DFT results

We ran r2SCAN+rVV10 on the reaction [C3H7O]* + Hf(NMe2)4 → NMe2* + [C3H7O]Hf(NMe2)3 (Hf(NMe2)4 = tetrakis(dimethylamido)hafnium) at a full inhibitor layer of isopropanol (bound by iPrOH → C3H7O* + ½ H2; 3.8 per nm²), less one molecule per cell, on clean Ru(0001) surface (1.57 nm² cell) (remark: not checked against measurements) and found that its ΔE$_r$ for forming the adsorbed products from the non-interacting reactants is -1.09 eV and its E(separated products) − E(separated reactants) is 0.05 eV.

We ran PBEsol (partly with r2SCAN force constants) + T-matrix and Boltzmann transport on substitutional tantalum on the carbon site in 3C-CSi (charge +3, Ta relaxed off the site, like an interstitial beside a vacancy, no free-carrier scattering) (remark: the same calculation in r2SCAN missed its lab check on dopants that give free carriers; the defect's scattering is probably a little low; may not be converged in the phonon mesh; rough, as it's largely extrapolated to long waves) and found that its lattice part of the thermal conductivity at 300 K with 1 × 10²¹ defects per cm³ is 30.0 W m-1 K-1.

We ran LAK ΔSCF on r2SCAN geometries on a W atom (bonded to 1 O at 2.00 Å and 9 W at 2.65 to 3.32 Å; in the electrode's outer plane that the polarization points away from) in a stack of slab of orthorhombic Hf$_{0.5}$Zr$_{0.5}$O$_2$ between the (001) faces of two tungsten electrodes (remark: atoms' shifts narrowly missed their lab check; one small model of the interface) and found that its tungsten 4f7/2 photoelectron binding energy E$_b$ below the Fermi level, calibrated to one experimental reference line is 30.98 eV and its W 4f chemical shift from the mean binding energy in the electrode interior is -0.03 eV.

We ran r2SCAN on HSE06 geometries on the aluminum–nitrogen complex (Al$_\text{Hf}$–N$_\text{O}$) in monoclinic HfO$_2$ (P2$_1$/c) (charge +3, spin 1/2, on the O site with 3 Hf at a mean 2.08 Å, about C1 symmetry, nucleus: Al with 4 O at 1.81 to 1.89 Å and 1 N at 1.92 Å, part of the defect, 1.92 Å from the atom with the most spin) (remark: the isotropic part lacks core polarization) and found that its a$_{iso}$(²⁷Al) is 14.8 MHz and its axial hyperfine coupling constant b of ²⁷Al with A∥ = a + 2b is 3.74 MHz.

We ran PBEsol on C (Fd-3m) (in shear on (111) along [-1-12], other stresses relaxed) and found that its shear stress (true) at 21% applied shear strain is 110.3 GPa, its shear stress (true) at 24.5% applied shear strain is 125.6 GPa and its shear stress (true) at 28% applied shear strain is 134.0 GPa.

We ran PBEsol on a cluster of 3 cobalt atoms on an octahedrally coordinated (1T) SnS$_2$ monolayer (lowest form found, including any reaction with the surface) (remark: the same calculation in r2SCAN+rVV10 missed its lab check; an atom lies within the surface; it reacts with the surface, and a lower structure may well be missing; its magnetic state differs between methods) and found that its cluster binding energy per atom vs. separated adatoms on the surface (positive = bound) is 0.48 eV, its energy per atom relative to the bulk metal is 0.24 eV and its cohesive energy per atom of the adsorbed cluster, including its bonding to the surface, vs. free atoms (positive = bound) is 5.58 eV.

We ran r2SCAN-D4//ωB97X-D3(BJ) on the process TaCl$_4$(OSiH$_3$)(g) + e⁻ → TaCl$_4$(g) + SiH$_3$O⁺(g, rearranged) + 2e⁻ (remark: not checked against measurements) and found that its 0 K thermochemical threshold energy is 11.06 eV.

When the reaction O-H* + MoO2Cl2 → O-MoO2Cl* + HCl at a full inhibitor layer of isopropanol (bound by iPrOH + OH* → C3H7O* + H2O; 3.6 per nm²), less one molecule per cell, on amorphous Al$_2$O$_3$ surface with an OH density of 7.2 nm⁻² (1.11 nm² cell) is calculated with rev-vdW-DF2//r2SCAN+rVV10 (remark: not checked against measurements; one patch of a glass that a learned potential made; the slab has a lower form), the TS energy relative to separated reactants is 0.02 eV, the activation barrier from the adsorbed state is 1.04 eV, the ΔE$_r$ for forming the adsorbed products from the non-interacting reactants is -0.36 eV and the E(separated products) − E(separated reactants) is -0.18 eV.